DFT results

At the DFT-PBEsol level, Ag₅In₃Sb₄ (Pmm2) (biaxial ε_∥ = -0.8%, (001) plane) shows a lattice parameter a of 4.083 Å, a unit cell dimension b of 4.109 Å, a lattice constant c of 16.18 Å, a density of 8.389 g/cm³, a mean nearest-neighbor separation of 2.937 Å and a minimum first-shell coordination distance d_min of Ag of 2.881 Å.

At the DFT-PBEsol level, β-NiZn (Pm3̄m) (ε_[001] = -1.2%, uniaxial) (remark: doubtful) shows a strain-induced change in total energy of 0.026 meV per atom.

According to r²SCAN+D3(BJ)-ATM, Al2SbAs (P-4m2) has an effective mass of electrons of 0.16 m_e.

According to DFT-PBE, Cu₂In₂S₃Se (C2) has a bulk modulus B_0 of 60 GPa.

At the PBE0@PBE level, NaAs (P2₁2₁2₁) (at 2 GPa) (remark: doubtful: the cell may not be fully relaxed) shows a calculated minimum direct band gap of 1.836 eV.

At the DFT-PBEsol level, Pd₃Pt₃GeSi₂ (P6̄) (lattice fixed to that of Pd₃Ni₃GeSi₂) shows a DOS within ~0.2 eV of E_F of 0.160 states/eV per atom.

At the DFT-PBE level, Pb2NbZrO6 (P4/mmm) shows a density of 8.139 g/cm³, a mean nearest-neighbor separation of 2.222 Å, a lattice parameter a of 4.140 Å, a lattice constant c of 8.267 Å and an average distance from the Zr site to its 6 nearest neighbors of 2.088 Å.

According to GW (G₀W₀@PBE), InAlN2 (P3m1) has a calculated minimum direct band gap of 1.532 eV. In the lab, Al0.5In0.5N (alloy, wurtzite, P63mc) shows an optical gap of 2.56 eV (film, sputtered on sapphire, degenerate n-type 10^20-10^21 cm-3, Burstein-Moss shifted).